{"formula": "Al2Ga3B10P15", "sg": "P1", "case": "far configuration", "xc": "hybrid DFT (HSE06)", "remark": "doubtful: the reference from which the result counts may be unsound", "interaction energy of the pair (negative for attraction) [eV]": -0.041}
{"formula": "Co7CrTa4", "sg": "Cm", "case": "two dopants in close proximity", "xc": "hybrid DFT (HSE06)", "remark": "doubtful: it includes the strain energy of another functional's geometry", "interaction energy of the pair (negative for attraction) [eV]": 10.36}
{"formula": "Mn6Co6WGe5", "sg": "Cm", "case": "close pair", "xc": "BEEF-vdW", "remark": "doubtful: it includes the strain energy of another functional's geometry", "interaction energy of the pair (negative for attraction) [eV]": -0.719}
{"formula": "Mo7CuN8", "sg": "Aem2", "case": "middle dopant pair", "xc": "r²SCAN+SOC", "remark": "doubtful: it includes the strain energy of another functional's geometry", "interaction energy of the pair (negative for attraction) [eV]": -0.223}
{"formula": "W8LaC9", "sg": "R3m", "case": "two dopants in close proximity", "xc": "HISS", "remark": "doubtful: it includes the strain energy of another functional's geometry", "interaction energy of the pair (negative for attraction) [eV]": -4.366}
{"formula": "Al4Ga4ON7", "sg": "Cm", "case": "two dopants in close proximity", "xc": "PET-OMat-S (machine-learned potential)", "interaction energy of the pair (negative for attraction) [eV]": 1.868}
{"formula": "Sn2Hg2Ag4S5ClSe2", "sg": "Cm", "case": "far configuration", "xc": "DFT-PBEsol", "remark": "doubtful", "interaction energy of the pair (negative for attraction) [eV]": -0.475}
{"formula": "In6ZnP5As2", "sg": "C2", "case": "middle dopant pair", "xc": "r²SCAN+SOC", "remark": "doubtful: it includes the strain energy of another functional's geometry", "interaction energy of the pair (negative for attraction) [eV]": 0.075}
{"formula": "Cd8PS5Te2", "sg": "P1", "case": "close pair", "xc": "DFT-PBEsol", "interaction energy of the pair (negative for attraction) [eV]": -0.153}
{"formula": "Mg7NaC12", "sg": "P1", "case": "middle dopant pair", "xc": "DFT (r2SCAN)", "interaction energy of the pair (negative for attraction) [eV]": 0.063}
{"formula": "Al4PtPd9", "sg": "P1", "case": "middle dopant pair", "xc": "hybrid DFT (HSE06)", "remark": "doubtful: it includes the strain energy of another functional's geometry", "interaction energy of the pair (negative for attraction) [eV]": 0.024}
{"formula": "PbIn9Zr4Mg2", "sg": "P1", "case": "far configuration", "xc": "optB88-vdW", "remark": "doubtful: it includes the strain energy of another functional's geometry", "interaction energy of the pair (negative for attraction) [eV]": -0.077}
{"formula": "Cs3Ca3SeI8", "sg": "Cm", "case": "far pair", "xc": "DFT (r2SCAN)", "remark": "doubtful: the reference from which the result counts may be unsound", "interaction energy of the pair (negative for attraction) [eV]": -0.037}
{"formula": "PbCa10Sb5", "sg": "Amm2", "case": "middle dopant pair", "xc": "DFT (r2SCAN)", "interaction energy of the pair (negative for attraction) [eV]": -0.023}
{"formula": "Mg5Pt20Zn13Sn2", "sg": "P1", "case": "far pair", "xc": "BEEF-vdW", "remark": "doubtful: it includes the strain energy of another functional's geometry", "interaction energy of the pair (negative for attraction) [eV]": 0.151}
{"formula": "Hg2B23P10As10Sb5", "sg": "C2", "case": "far pair", "xc": "DFT (LDA)", "remark": "doubtful: it includes the strain energy of another functional's geometry", "interaction energy of the pair (negative for attraction) [eV]": -0.700}
{"formula": "Se18S8I", "sg": "C2", "case": "middle dopant pair", "xc": "BEEF-vdW", "remark": "doubtful: it includes the strain energy of another functional's geometry", "interaction energy of the pair (negative for attraction) [eV]": -0.375}
{"formula": "Ca4Pt8Al5GaSi2", "sg": "Cmm2", "case": "far pair", "xc": "MS-B86bl", "remark": "doubtful: it includes the strain energy of another functional's geometry", "interaction energy of the pair (negative for attraction) [eV]": 0.000}
{"formula": "Rb2Sr4Bi2O9F", "sg": "P1", "case": "close pair", "xc": "DFT-PBEsol", "remark": "doubtful: the cells may differ in a second way, such as a distortion that only some of them made, so their differences needn't come from the stated change", "interaction energy of the pair (negative for attraction) [eV]": -1.828}
{"formula": "Zn2Cu4Si2TeSe7", "sg": "P1", "case": "far configuration", "xc": "DFT-PBEsol", "interaction energy of the pair (negative for attraction) [eV]": -0.036}
{"formula": "Cu4Zn2Sn2TeS5Se2", "sg": "P1", "case": "close pair", "xc": "MACE-MPA-0+D3(BJ) (machine-learned potential)", "interaction energy of the pair (negative for attraction) [eV]": -0.001}
{"formula": "Zr2Rh25", "sg": "I4/mmm", "case": "middle pair", "xc": "DFT (LDA)", "remark": "doubtful: it includes the strain energy of another functional's geometry", "interaction energy of the pair (negative for attraction) [eV]": -0.012}
{"formula": "Zn7AlS5Te3", "sg": "P1", "case": "middle dopant pair", "xc": "DFT (r2SCAN)", "remark": "doubtful: the reference from which the result counts may be unsound", "interaction energy of the pair (negative for attraction) [eV]": -0.037}
{"formula": "FeZn5Hg3Se9", "sg": "P3", "case": "far configuration", "xc": "DFT (r2SCAN)", "remark": "doubtful", "interaction energy of the pair (negative for attraction) [eV]": 0.095}
{"formula": "Ca9Mg9Pd16Au2Si18", "sg": "C2/m", "case": "far pair", "xc": "hybrid DFT (HSE06)", "remark": "doubtful: it includes the strain energy of another functional's geometry", "interaction energy of the pair (negative for attraction) [eV]": 0.028}
{"formula": "Y25Sb5Se18Cl2", "sg": "C2", "case": "two dopants in close proximity", "xc": "hybrid DFT (HSE06)", "remark": "doubtful: it includes the strain energy of another functional's geometry", "interaction energy of the pair (negative for attraction) [eV]": -0.207}
{"formula": "Al6Ga12O2N13As3", "sg": "P3", "case": "far configuration", "xc": "HSEsol", "remark": "doubtful: it includes the strain energy of another functional's geometry", "interaction energy of the pair (negative for attraction) [eV]": -2.909}
{"formula": "TlAl11Mn6", "sg": "C2/m", "case": "two dopants in close proximity", "xc": "PET-OMat-S (machine-learned potential)", "remark": "not the ground state", "interaction energy of the pair (negative for attraction) [eV]": -0.125}
{"formula": "Rb2I2Cl11F", "sg": "P1", "case": "middle dopant pair", "xc": "PBE0", "remark": "doubtful: it includes the strain energy of another functional's geometry", "interaction energy of the pair (negative for attraction) [eV]": -0.032}
{"formula": "CoGa7N8", "sg": "Fmmm", "case": "two dopants in close proximity", "xc": "r²SCAN+rVV10", "interaction energy of the pair (negative for attraction) [eV]": -0.027}
{"formula": "CdTa5S12", "sg": "P31m", "case": "middle dopant pair", "xc": "r²SCAN-L", "remark": "doubtful: it includes the strain energy of another functional's geometry", "interaction energy of the pair (negative for attraction) [eV]": -1.016}
{"formula": "Pd6Se7Cl", "sg": "P21/m", "case": "middle dopant pair", "xc": "vdW-DF3-opt2", "remark": "doubtful: it includes the strain energy of another functional's geometry", "interaction energy of the pair (negative for attraction) [eV]": 0.070}